First-principles data

1. V4CrSe4 (I4/m): r2SCAN meta-GGA formation energy -0.68 eV per atom
2. BiIn4Ag2SbS4 (C222): PET-MAD-S 1.6+D3(BJ) (machine-learned potential) formation energy -0.37 eV per atom